DFT results

At the LDA level, a neutral C-on-Ge antisite defect ($\mathrm{C_{Ge}}$) in Sn$_2$Si$_4$C$_5$Ge (#3) (48-atom cell, from the pure elements) (remark: doubtful: it includes the strain energy of another functional's geometry) shows a ΔE$_f$ of -1.34 eV.